First-principles data

compound & symmetry & functional & magnetic moment [μB/atom] \\
\hline
Ti$_2$OsIrCu$_2$ & P4mm, No. 99 & DFT (PBE) & 0.00 \\
M'-type yttrium tantalate & - & r2SCAN meta-GGA & 0.00 \\
Th$_2$PaO$_6$ & P$\bar{3}$m1, No. 164 & HSE06 hybrid DFT & 0.11 \\
ordered Cs$_{0.5}$Na$_{1.5}$Se & R$\bar{3}$m, No. 166 & r2SCAN meta-GGA & 0.00 \\
CsAlI4 & I41/a & DFT (PBE) & 0.00 \\
NaCuVF6 & P42nm & r2SCAN meta-GGA & 0.00 \\
full-Heusler YPd$_2$Sb & - & r²SCAN+rVV10 & 0.00 \\
Ca$_2$NiN$_2$ & I4/mmm, No. 139 & r2SCAN meta-GGA & 0.00 \\
TaWTe & P4/nmm, No. 129 & DFT (PBE) & 0.00 \\
Cs2NaInF6 & Fm-3m & r2SCAN meta-GGA & 0.00 \\
YAu8In & P4/m & DFT (PBE) & 0.00 \\
Sr$_2$AuSb & Fm$\bar{3}$m, No. 225 & r2SCAN meta-GGA & 0.00 \\
silicon dioxide & R$\bar{3}$, No. 148 & r2SCAN meta-GGA & 0.00 \\
SrLaMgRuO6 & P21/m, #11 & r2SCAN meta-GGA & 0.00 \\
Sr$_5$TlAl$_5$ & P$\bar{6}$m2, No. 187 & r2SCAN meta-GGA & 0.00 \\
Li$_2$LuYO$_4$ & Pmc2$_1$, No. 26 & HSE06 hybrid DFT & 0.00 \\